DFT results

compound & system & method & remark & result \\
\hline
gaseous Zr(N(CH3)2)3(SiH3) & - & ωB97X-D3(BJ) & - & molecular dipole moment 4.05 D \\
gaseous Co2(C11H28Si4)(CO)6 (C11H28Si4 has SMILES C#C[Si]([Si](C)(C)C)([Si](C)(C)C)[Si](C)(C)C) & from the crystal with space group Pbca, 8 formula units per primitive cell & rev-vdW-DF2 & - & molecular dipole moment 3.72 D; d$_{avg}$(Co–C) 1.862 angstrom; ⟨d(Co–Co)⟩ for bridged pairs 2.450 angstrom \\
gaseous Si(CH3)3(OH) & - & ωB97X-D3(BJ) & - & molecular dipole moment 1.38 D \\
gaseous HfC13H32N2O4, the monomer of Hf2(C7H17N2O)2(OEt)6 (C7H17N2O has SMILES CN(C)CC([O-])CN(C)C) & from the crystal with space group P-1, 2 formula units per primitive cell, hypothetical packing copied from the Ti analogue, an ordered model of a disordered crystal & rev-vdW-DF2 & - & molecular dipole moment 3.20 D \\
gaseous quartet Rh(PH2)F5 & - & ωB97X-D3(BJ) & a species has a lower, rearranged form; a species is a high-lying quartet, not what would really form & molecular dipole moment 7.14 D \\
gaseous Ho(C5H4SiMe3)3 (C5H4SiMe3 has SMILES C[Si](C)(C)c1cc[cH-]c1) & from the crystal with space group Pbca, 8 formula units per primitive cell & rev-vdW-DF2 & - & molecular dipole moment 0.30 D; d$_{avg}$(Ho–C) 2.676 angstrom \\
gaseous AlH(CH3)(PH2) & - & ωB97X-D3(BJ) & - & molecular dipole moment 1.34 D \\
gaseous Co(iPr-amd)2 & name: bis(N,N'-diisopropylacetamidinato)cobalt & ωB97M-V without VV10//ωB97X-D3(BJ) & - & molecular dipole moment 0.09 D \\